- MnZrB$_{4}$ [P6/mmm]: DFT (r2SCAN) mass density 5.80 g/cc, cohesive energy of the solid 6.28 eV/atom, Fermi-level density of states 0.109 per eV per atom
- W$_{2}$HfO$_{6}$ [P4$_{2}$/mnm]: DFT (r2SCAN) mass density 10.19 g/cc, formation energy with respect to competing phases 171 meV atom⁻¹, cohesive energy of the solid 6.87 eV/atom, Fermi-level density of states 0.25 per eV per atom
- ZrBr$_{4}$ [P2/c]: r2SCAN+rVV10 mass density 4.25 g/cc, formation energy with respect to competing phases -174 meV atom⁻¹, cohesive energy of the solid 3.96 eV/atom; vs expt.: ZrBr4 (Pa-3): density 3.98 g/cm³, cohesive energy 3.75 eV per atom (heats of formation)
- CuPtFeCrW$_{4}$ [P4/nmm]: DFT (r2SCAN) mass density 15.68 g/cc, formation energy with respect to competing phases 128 meV atom⁻¹, cohesive energy of the solid 6.19 eV/atom, Fermi-level density of states 0.52 per eV per atom
- GaSc$_{3}$N$_{4}$ [R3m]: DFT (r2SCAN) mass density 4.66 g/cc, formation energy with respect to competing phases 134 meV atom⁻¹, cohesive energy of the solid 5.92 eV/atom
- Fe$_{2}$MnTi$_{3}$N [Fd-3m]: DFT (r2SCAN) mass density 6.26 g/cc, formation energy with respect to competing phases 37 meV atom⁻¹, cohesive energy of the solid 5.17 eV/atom, Fermi-level density of states 0.55 per eV per atom
- Sr5O3 [P21/m]: DFT (r2SCAN) mass density 3.88 g/cc, formation energy with respect to competing phases 60 meV atom⁻¹, cohesive energy of the solid 4.36 eV/atom, Fermi-level density of states 0.28 per eV per atom
- MoMgNa$_{2}$O$_{4}$ [Pmn2$_{1}$]: DFT (r2SCAN) mass density 3.75 g/cc, formation energy with respect to competing phases 150 meV atom⁻¹, cohesive energy of the solid 4.71 eV/atom
- Pd$_{6}$FeNa [Fm-3m]: DFT (r2SCAN) mass density 10.01 g/cc, formation energy with respect to competing phases 77 meV atom⁻¹, cohesive energy of the solid 3.87 eV/atom, Fermi-level density of states 0.72 per eV per atom
- NiLu$_{2}$O$_{4}$ [P-1]: r2SCAN+U mass density 9.59 g/cc, formation energy with respect to competing phases 89 meV atom⁻¹
- Sn$_{2}$C [Pmma]: DFT (r2SCAN) mass density 4.78 g/cc, formation energy with respect to competing phases 146 meV atom⁻¹, cohesive energy of the solid 4.57 eV/atom, Fermi-level density of states 0.16 per eV per atom
- Ga3Ge2 [Cmce]: DFT (r2SCAN) mass density 5.74 g/cc, formation energy with respect to competing phases 67 meV atom⁻¹, cohesive energy of the solid 3.19 eV/atom, Fermi-level density of states 0.13 per eV per atom
- RuLaKH$_{6}$ [F-43m]: DFT (r2SCAN) mass density 4.42 g/cc, formation energy with respect to competing phases -61 meV atom⁻¹, cohesive energy of the solid 3.33 eV/atom
- AlHTe [C2/m]: r2SCAN+rVV10 mass density 4.02 g/cc, formation energy with respect to competing phases -1 meV atom⁻¹, cohesive energy of the solid 3.19 eV/atom
- Co$_{3}$Si$_{5}$ [P-3m1]: DFT (r2SCAN) mass density 5.52 g/cc, formation energy with respect to competing phases 26 meV atom⁻¹, cohesive energy of the solid 5.08 eV/atom, Fermi-level density of states 0.24 per eV per atom
- V$_{3}$Te$_{2}$Se [Cmcm]: r2SCAN+rVV10 mass density 6.36 g/cc, formation energy with respect to competing phases 191 meV atom⁻¹, cohesive energy of the solid 4.34 eV/atom